At the HSE06 level, K2NiPbO4 [P2/m] (spins alternating (010) planes) shows a calculated E_gap of 2.45 eV.
According to evGW0@r2SCAN, rock-salt yttrium nitride [Fm-3m] (-1.5% (111) biaxial strain) has a calculated E_gap of 0.79 eV. As measured, unstrained YN (Fm-3m) has a band gap of 1.5 eV.
At the HSE06 level, PbCdSn2Se4 [P2] shows a calculated E_gap of 0.00 eV.
At the GLLB-SC level, Cu2ZnSiTe2Se2 [Fmm2] (pressurized to 8 GPa) shows a calculated E_gap of 0.83 eV.